According to DFT (PBEsol), the (10-10) surface of Mg3Ir2PdIn3 (P-62m) (19.9 Å film) has a surface formation energy of 1.40 J/m^2. At the optB88-vdW level, a (110) slab of AgRhSr4 (C2/c, #15) (14.3 Å thin film) (remark: doubtful: it includes the strain energy of another functional's geometry) shows a surface formation energy of 0.64 J/m^2. According to HSE06 hybrid DFT, a (0001) slab of O12Y4Zr3 (R-3, #148) (8.8 Å thin film) has a surface formation energy of 0.84 J/m^2. According to r2SCAN meta-GGA, a (001) slab of BaCu2HfSe4 (I222, #23) (8.5 Å thin film) has a surface formation energy of 0.22 J/m^2. At the WC level, a (110) slab of Ni3Si4Ti2 (Cmce, #64) (9.4 Å thin film) (remark: doubtful: it includes the strain energy of another functional's geometry) shows a surface formation energy of 2.18 J/m^2. At the EAM (force field) level, a (110) slab of CoFeNiPd (P4mm, #99) (3.6 Å thin film) shows a surface formation energy of 1.81 J/m^2. At the r2SCAN meta-GGA level, a (11-20) slab of MoNbTi (P3m1, #156) (11.2 Å thin film) shows a surface formation energy of 2.35 J/m^2. According to MACE-MPA-0 (machine-learned potential), a (100) slab of CuPdSc (Cmcm, #63) (4.2 Å thin film) has a surface formation energy of 1.26 J/m^2. At the r²SCAN+SOC level, a (100) slab of Ba6InMg2 (Fmmm, #69) (12.1 Å thin film) (remark: doubtful: it includes the strain energy of another functional's geometry) shows a surface formation energy of 0.38 J/m^2. At the DFT (PBEsol) level, a (110) slab of xenotime-type AsDyO4 (5.0 Å thin film) shows a surface formation energy of 0.80 J/m^2. At the r2SCAN meta-GGA level, the (010) surface of HfNbTi2C4 (Cm) (7.8 Å film) shows a surface formation energy of 3.64 J/m^2. According to PET-MAD-S 1.6 (machine-learned potential), a (110) slab of AsHf (Cmcm, #63) (10.0 Å thin film) has a surface formation energy of 1.66 J/m^2. According to PET-OMAD-S (machine-learned potential), the (101) surface of Ca5Au4Ge (P4/mmm) (10.4 Å film) has a surface formation energy of 0.90 J/m^2. At the HISS level, a (100) slab of Li2S4SiZn (I-4, #82) (11.1 Å thin film) (remark: doubtful: it includes the strain energy of another functional's geometry) shows a surface formation energy of 0.61 J/m^2. According to r2SCAN meta-GGA, a (010) slab of Br5ClLa4 (C2/m, #12) (6.0 Å thin film) has a surface formation energy of 0.45 J/m^2. At the DFT (PBEsol) level, a (010) slab of BiCuSnTe3 (P21/m, #11) (8.5 Å thin film) shows a surface formation energy of 0.29 J/m^2. According to HSE06 hybrid DFT, a (001) slab of HgSiTe4Tl2 (I-42m, #121) (7.0 Å thin film) (remark: doubtful: it includes the strain energy of another functional's geometry) has a surface formation energy of 0.56 J/m^2. According to TM, a (11-20) slab of HfTe (P-6m2, #187) (7.4 Å thin film) (remark: doubtful: it includes the strain energy of another functional's geometry) has a surface formation energy of 1.30 J/m^2. According to DFT-LDA, a (101) slab of Co5Mn (P4/mmm, #123) (4.7 Å thin film) (remark: doubtful: it includes the strain energy of another functional's geometry) has a surface formation energy of 3.77 J/m^2. At the r2SCAN meta-GGA level, the (010) surface of Na2UO3 (C2/m) (10.2 Å film) shows a surface formation energy of 1.17 J/m^2. According to r2SCAN meta-GGA, a (110) slab of NbPd2 (I4/mmm, #139) (4.7 Å thin film) has a surface formation energy of 1.81 J/m^2. According to DFT (PBEsol), the (10-10) surface of HfMn2 (P63/mmc) (4.2 Å film) has a surface formation energy of 2.82 J/m^2. According to PET-OMAD-S (machine-learned potential), a (100) slab of Mg2SSe (Pmmn, #59) (7.5 Å thin film) has a surface formation energy of 0.82 J/m^2. At the vdW-DF3-opt2 level, a (10-10) slab of Al3NiY3Zn2 (P-62m, #189) (18.0 Å thin film) (remark: doubtful: it includes the strain energy of another functional's geometry) shows a surface formation energy of 1.47 J/m^2. According to PET-OMat-S (machine-learned potential), a (100) slab of Ge3NbSiTi (C2, #5) (8.6 Å thin film) has a surface formation energy of 1.38 J/m^2. According to r2SCAN meta-GGA, a (010) slab of AlInPSb (P21/m, #11) (9.9 Å thin film) has a surface formation energy of 0.38 J/m^2. According to HISS+SOC, the (110) surface of CaYPt2 (P4/mmm) (9.8 Å film) (remark: doubtful: it includes the strain energy of another functional's geometry) has a surface formation energy of 0.95 J/m^2. At the r2SCAN meta-GGA level, the (110) surface of Ba3Pd2Ge4 (C2/m) (11.9 Å film) shows a surface formation energy of 0.75 J/m^2. At the DFT (PBEsol) level, a (100) slab of AuCaGaIn (C2/m, #12) (10.4 Å thin film) shows a surface formation energy of 0.80 J/m^2. According to HSE12s+SOC, the (010) surface of InTeS (Cmcm) (13.8 Å film) (remark: doubtful: it includes the strain energy of another functional's geometry) has a surface formation energy of 0.54 J/m^2. At the r2SCAN meta-GGA level, a (010) slab of Al5P4Sb (Cm, #8) (7.9 Å thin film) shows a surface formation energy of 0.87 J/m^2. At the r2SCAN meta-GGA level, the (100) surface of LaRu2Si2N (I4/mmm) (10.2 Å film) shows a surface formation energy of 2.05 J/m^2.